| Crystal | Symmetry | Case | Theory | Remark | Result |
|---|---|---|---|---|---|
| monoclinic zirconia | - | complex formed by Al replacing Zr and Sc replacing Zr | r2SCAN | the host may rearrange around Al_Zr–Sc_Zr(0) | association energy (positive if bound) for Al_Zr (q = 0) + Sc_Zr (q = 0) → (Al_Zr-Sc_Zr) (q = 0) 0.65 eV |
| AlAuSe₂ | Ibam, No. 72 | Br replacing Se, in the growth that favours it most | r2SCAN+rVV10 with HSE06 band edges | - | defect formation energy of the +1 charge state for EF at the valence band edge 1.49 eV; defect formation energy of the -1 charge state for EF at the valence band edge 3.05 eV; defect formation energy of the -2 charge state for EF at the valence band edge 5.17 eV; defect formation energy of the -3 charge state for EF at the valence band edge 7.28 eV |
| PdS₃Si(20-1) surface | C2/m, No. 12 | top layer S, then Pd, from the bulk band edges | HSE06 | - | conduction band minimum below the vacuum level 4.4 eV |
| monoclinic hafnium oxide | - | K interstitial | HSE06 | further charges may be stable | emission linewidth at 300 K for hole capture by the 0 charge state 0.51 eV |